At the r²SCAN level, Ca4Sn2S3O5 (space group Pm) ((001) plane strained biaxially by -1%) (remark: doubtful) shows a hole mass (harmonic mean over directions) of 0.852 m_e.
According to HSE, MgLaYAl (space group P-43m) (remark: doubtful: it includes the strain energy of another functional's geometry) has a formation energy of -0.33 eV per atom.
At the GGA-PBEsol level, VO2 (space group Fm-3m) shows an elastic constant C12 of 127.0 GPa, an elastic constant C44 of 67.38 GPa, a largest spin moment on one atom of 1.111 μB, a Poisson's ratio (Hill average) of 0.322, a longitudinal speed of sound in a polycrystal of 9.075 km/s and a transverse speed of sound in a polycrystal of 4.646 km/s.
According to GGA-PBEsol, Na2Ga2SeTe3 (space group Fmm2) has a calculated smallest direct gap of 0.535 eV.